DFT results

Compound; Space group; Case; Theory; Remark; Result
Sr2HfTiO6; Amm2; strained +3% in shear between [001] and [100]; SevenNet-0 (machine-learned potential); -; "strain energy per atom 2.774 meV atom⁻¹; shear component of the stress tensor 2.216 GPa"
ScBi3O6; R3; -; TPSS; doubtful: it includes the strain energy of another functional's geometry; E_f -1.81 eV atom⁻¹